First-principles data

CoCu3Ga6 (space group P3m1) by r2SCAN => 4p orbital population per Ga atom (occupied states) 2.3, occupied Ga 4p band centre relative to EF -4.43 eV
orthorhombic PdCo₅Sc₆ (space group Cmmm, #65) by r2SCAN => 3d orbital population per Sc atom (occupied states) 2.0, occupied Sc 3d band centre relative to EF -1.76 eV, 3d orbital population per Co atom (occupied states) 7.9, occupied Co 3d band centre relative to EF -1.71 eV, 4d orbital population per Pd atom (occupied states) 9.2, occupied Pd 4d band centre relative to EF -3.80 eV
cubic ordered Ta₀.₅Nb₀.₅Co₂ (space group F4̄3m, #216) by r2SCAN => 5d orbital population per Ta atom (occupied states) 4.1, occupied Ta 5d band centre relative to EF -2.45 eV, 4d orbital population per Nb atom (occupied states) 4.4, occupied Nb 4d band centre relative to EF -2.38 eV, 3d orbital population per Co atom (occupied states) 7.7, occupied Co 3d band centre relative to EF -2.68 eV
TiNbMo2 (space group Fm-3m) by r2SCAN => 3d orbital population per Ti atom (occupied states) 2.8, occupied Ti 3d band centre relative to EF -1.41 eV, 4d orbital population per Nb atom (occupied states) 4.2, occupied Nb 4d band centre relative to EF -2.02 eV, 4d orbital population per Mo atom (occupied states) 5.3, occupied Mo 4d band centre relative to EF -1.80 eV
monoclinic AsN₄S₄F₅ (space group P2₁/m, #11) by r2SCAN+rVV10 => 3p orbital population per S atom (occupied states) 2.9, centre of gravity of the occupied S 3p states with respect to the top of the valence band -4.14 eV, 2p orbital population per F atom (occupied states) 5.6, centre of gravity of the occupied F 2p states with respect to the top of the valence band -4.45 eV
tetragonal SnV₂Nb (space group P4/mmm, #123) by r2SCAN => 5p orbital population per Sn atom (occupied states) 3.1, occupied Sn 5p band centre relative to EF -3.71 eV
monoclinic KMoO₈P₂ (space group P2₁/c, #14) by r2SCAN+U => 3p orbital population per K atom (occupied states) 6.0, centre of gravity of the occupied K 3p states with respect to the top of the valence band -11.61 eV, 4d orbital population per Mo atom (occupied states) 3.5, centre of gravity of the occupied Mo 4d states with respect to the top of the valence band -4.47 eV, 3p orbital population per P atom (occupied states) 1.1, centre of gravity of the occupied P 3p states with respect to the top of the valence band -6.08 eV
monoclinic InBa₂F₈ (space group C2/m, #12) by r2SCAN => 2p orbital population per F atom (occupied states) 5.7, centre of gravity of the occupied F 2p states with respect to the top of the valence band -1.50 eV
tetragonal InZn₃Pt₄Ca₂ (space group P4̄m2, #115) by r2SCAN => 5d orbital population per Pt atom (occupied states) 9.3, occupied Pt 5d band centre relative to EF -3.15 eV, 3d orbital population per Zn atom (occupied states) 10, occupied Zn 3d band centre relative to EF -7.26 eV, 5s orbital population per In atom (occupied states) 1.4, occupied In 5s band centre relative to EF -5.98 eV
CoPtGe (space group P21/m) by r2SCAN => 4p orbital population per Ge atom (occupied states) 2.9, occupied Ge 4p band centre relative to EF -4.63 eV
orthorhombic PbCsBrF₂ (space group Cmcm, #63) by r2SCAN => 5p orbital population per Cs atom (occupied states) 6.0, centre of gravity of the occupied Cs 5p states with respect to the top of the valence band -6.23 eV, 6s orbital population per Pb atom (occupied states) 1.8, centre of gravity of the occupied Pb 6s states with respect to the top of the valence band -5.54 eV, 6p orbital population per Pb atom (occupied states) 0.8, centre of gravity of the occupied Pb 6p states with respect to the top of the valence band -3.06 eV
monoclinic NbCoBaO₅ (space group C2/c, #15) by r2SCAN+U => 5p orbital population per Ba atom (occupied states) 5.9, centre of gravity of the occupied Ba 5p states with respect to the top of the valence band -10.35 eV, 3d orbital population per Co atom (occupied states) 6.8, centre of gravity of the occupied Co 3d states with respect to the top of the valence band -4.47 eV, 4d orbital population per Nb atom (occupied states) 2.5, centre of gravity of the occupied Nb 4d states with respect to the top of the valence band -3.79 eV
hexagonal Ta₃K₃Si₂O₁₃ (space group P6̄2m, #189) by r2SCAN => 3p orbital population per K atom (occupied states) 6.0, centre of gravity of the occupied K 3p states with respect to the top of the valence band -11.55 eV, 5d orbital population per Ta atom (occupied states) 2.3, centre of gravity of the occupied Ta 5d states with respect to the top of the valence band -3.67 eV, 3p orbital population per Si atom (occupied states) 0.9, centre of gravity of the occupied Si 3p states with respect to the top of the valence band -4.53 eV
C3H13Cl2N3OPt (space group P-1) by r2SCAN+rVV10 => 2p orbital population per C atom (occupied states) 2.8, centre of gravity of the occupied C 2p states with respect to the top of the valence band -6.87 eV, 2p orbital population per O atom (occupied states) 4.7, centre of gravity of the occupied O 2p states with respect to the top of the valence band -4.65 eV, 3p orbital population per Cl atom (occupied states) 5.5, centre of gravity of the occupied Cl 3p states with respect to the top of the valence band -3.42 eV
tetragonal BiPd₄Ba₂As₃ (space group P4̄m2, #115) by r2SCAN => 6p orbital population per Bi atom (occupied states) 3.4, occupied Bi 6p band centre relative to EF -3.25 eV, 4s orbital population per As atom (occupied states) 1.7, occupied As 4s band centre relative to EF -11.02 eV, 4p orbital population per As atom (occupied states) 3.9, occupied As 4p band centre relative to EF -3.18 eV
CdZnTe2 (space group I-42d) by r2SCAN+rVV10 => 5p orbital population per Te atom (occupied states) 5.1, centre of gravity of the occupied Te 5p states with respect to the top of the valence band -2.23 eV
orthorhombic ZnCu₅ (space group Amm2, #38) by r2SCAN => 3d orbital population per Cu atom (occupied states) 9.8, occupied Cu 3d band centre relative to EF -3.07 eV, 3d orbital population per Zn atom (occupied states) 10, occupied Zn 3d band centre relative to EF -7.77 eV
BaAgGaGe2 (space group I-4m2) by r2SCAN => 4p orbital population per Ga atom (occupied states) 2.1, occupied Ga 4p band centre relative to EF -4.18 eV, 4s orbital population per Ge atom (occupied states) 1.5, occupied Ge 4s band centre relative to EF -8.78 eV, 4p orbital population per Ge atom (occupied states) 3.2, occupied Ge 4p band centre relative to EF -3.06 eV
cubic LaSr₂SbO₆ (space group Fm3̄m, #225) by r2SCAN => 5d orbital population per La atom (occupied states) 1.4, centre of gravity of the occupied La 5d states with respect to the top of the valence band -2.37 eV, 4f orbital population per La atom (occupied states) 0.3, centre of gravity of the occupied La 4f states with respect to the top of the valence band -1.33 eV, 5s orbital population per Sb atom (occupied states) 0.7, centre of gravity of the occupied Sb 5s states with respect to the top of the valence band -6.82 eV
rhombohedral CeKPo₂ (space group R3̄m, #166) by r2SCAN+rVV10 => 3p orbital population per K atom (occupied states) 6.0, centre of gravity of the occupied K 3p states with respect to the top of the valence band -14.27 eV, 5d orbital population per Ce atom (occupied states) 1.7, centre of gravity of the occupied Ce 5d states with respect to the top of the valence band -2.23 eV, 4f orbital population per Ce atom (occupied states) 1.2, centre of gravity of the occupied Ce 4f states with respect to the top of the valence band -0.12 eV
monoclinic Ir₂SrSb₂ (space group P2₁/m, #11) by r2SCAN => 5d orbital population per Ir atom (occupied states) 8.3, occupied Ir 5d band centre relative to EF -2.71 eV, 5s orbital population per Sb atom (occupied states) 1.6, occupied Sb 5s band centre relative to EF -10.26 eV, 5p orbital population per Sb atom (occupied states) 3.5, occupied Sb 5p band centre relative to EF -4.09 eV
monoclinic Am₈Sb₃O₈ (space group C2/m, #12) by r2SCAN => 6d orbital population per Am atom (occupied states) 1.5, occupied Am 6d band centre relative to EF -4.00 eV, 5f orbital population per Am atom (occupied states) 6.4, occupied Am 5f band centre relative to EF -0.83 eV, 5s orbital population per Sb atom (occupied states) 1.5, occupied Sb 5s band centre relative to EF -8.76 eV
Au5GeBi2 (space group Cm) by r2SCAN => 6s orbital population per Bi atom (occupied states) 2.0, occupied Bi 6s band centre relative to EF -11.03 eV, 6p orbital population per Bi atom (occupied states) 3.1, occupied Bi 6p band centre relative to EF -3.51 eV
orthorhombic BaVO₅SeF (space group Pbca, #61) by r2SCAN => 5p orbital population per Ba atom (occupied states) 5.9, centre of gravity of the occupied Ba 5p states with respect to the top of the valence band -9.75 eV, 3d orbital population per V atom (occupied states) 2.9, centre of gravity of the occupied V 3d states with respect to the top of the valence band -2.91 eV, 4p orbital population per Se atom (occupied states) 2.1, centre of gravity of the occupied Se 4p states with respect to the top of the valence band -4.32 eV